DFT results

At the r2SCAN+rVV10 level, Sn(100) on CaO(001) shows a spacing of 2.95 Å.
At the r2SCAN+rVV10 level, Ni(111) on Ti$_{2}$N(111) shows a spacing of 1.98 Å.
At the r2SCAN+rVV10 level, Cu(111) on NaCl(001) shows a spacing of 2.90 Å.
According to r2SCAN+rVV10, Mg(0001) on graphite-structured C(0001) has a spacing of 3.93 Å.
At the r2SCAN+rVV10 level, Ag(001) on LiTaO$_{3}$(10$\bar{1}$0) shows a spacing of 1.97 Å.
At the r2SCAN+rVV10 level, Pt(001) on LaInO$_{3}$(100) shows a spacing of 1.88 Å.
At the r2SCAN+rVV10 level, In(101) on LaGaO$_{3}$(010) shows a spacing of 1.79 Å.
At the r2SCAN+rVV10 level, NiAl(110) on Sc$_{2}$O$_{3}$(110) shows a spacing of 2.12 Å.